DFT results

| formula | system | theory | remark | result |
|---|---|---|---|---|
| Al_2 adsorbed on F-covered α-cristobalite SiO2(101) (4.9 F/nm²) | lowest form found, unreacted with the surface | rev-vdW-DF2 | the same calculation in r2SCAN+rVV10 missed its lab check; rests on an intact structure that is metastable against reacting with the surface | −E_form per atom of the adsorbed cluster, relative to isolated adatoms (positive = stable) 0.66 eV; adatom detachment energy (one atom, final state an isolated adatom) 1.33 eV; energy per atom relative to the bulk metal 2.43 eV; binding energy per atom relative to free atoms (positive = bound) 0.91 eV |
| a 3-atom Cu cluster on graphene | lowest form found, unreacted with the surface | rev-vdW-DF2 | the same calculation in r2SCAN+rVV10 missed its lab check | −E_form per atom of the adsorbed cluster, relative to isolated adatoms (positive = stable) 1.21 eV; adatom detachment energy (one atom, final state an isolated adatom) 1.41 eV; energy per atom relative to the bulk metal 1.99 eV; binding energy per atom relative to free atoms (positive = bound) 1.61 eV |
| Ir6 cluster on Ag(111) | lowest form found, unreacted with the surface | PBEsol | the same calculation in r2SCAN+rVV10 missed its lab check | −E_form per atom of the adsorbed cluster, relative to isolated adatoms (positive = stable) 2.31 eV; energy per atom relative to the bulk metal 2.21 eV; binding energy per atom relative to free atoms (positive = bound) 6.17 eV; energy cost of dividing into two surface-bound clusters with 4 and 2 atoms 3.80 eV; energy cost of dividing into two surface-bound clusters with 3 and 3 atoms 4.43 eV |
| Rh_2 cluster on bare TaN(100) with a distorted cubic structure of the substrate | lowest form found, unreacted with the surface | r2SCAN+rVV10 | this method missed its lab check; the slab's magnetism may be an artefact; a soft, vacancy-free slab, unlike the real crystal | −E_form per atom of the adsorbed cluster, relative to isolated adatoms (positive = stable) 0.15 eV; adatom detachment energy (one atom, final state an isolated adatom) 0.31 eV; energy per atom relative to the bulk metal 1.15 eV; binding energy per atom relative to free atoms (positive = bound) 4.63 eV |
| Au4 cluster on Pt(111) | lowest form found, unreacted with the surface | r2SCAN+rVV10 | this method missed its lab check; a larger cell may hold a lower, longer shape; the program warned about an electronic state | −E_form per atom of the adsorbed cluster, relative to isolated adatoms (positive = stable) 0.22 eV; adatom detachment energy (one atom, final state an isolated adatom) 0.39 eV; energy per atom relative to the bulk metal 0.24 eV; binding energy per atom relative to free atoms (positive = bound) 3.58 eV; energy cost of dividing into two surface-bound clusters with 2 and 2 atoms 0.54 eV |
| Zn_3/α-Al2O3(0001) (clean surface) | lowest form found, unreacted with the surface | r2SCAN+rVV10 | this method missed its lab check; the flat form isn't level | −E_form per atom of the adsorbed cluster, relative to isolated adatoms (positive = stable) 0.37 eV; energy per atom relative to the bulk metal 0.94 eV; binding energy per atom relative to free atoms (positive = bound) 0.75 eV |
| Cu3 cluster adsorbed on monolayer MoS2 | lowest form found, unreacted with the surface | PBEsol | the same calculation in r2SCAN+rVV10 missed its lab check | −E_form per atom of the adsorbed cluster, relative to isolated adatoms (positive = stable) 0.47 eV; adatom detachment energy (one atom, final state an isolated adatom) 0.84 eV; energy per atom relative to the bulk metal 1.81 eV; binding energy per atom relative to free atoms (positive = bound) 2.26 eV |
| Ti_3 supported on bare W2N(001) with the tetragonal β-Mo2N structure | lowest form found, unreacted with the surface | RPBE | the same calculation in r2SCAN+rVV10 missed its lab check; rests on an intact structure that is metastable against reacting with the surface; the surface is metastable, as it has a lower form | −E_form per atom of the adsorbed cluster, relative to isolated adatoms (positive = stable) 0.20 eV; adatom detachment energy (one atom, final state an isolated adatom) 0.39 eV; energy per atom relative to the bulk metal 0.25 eV; binding energy per atom relative to free atoms (positive = bound) 4.57 eV |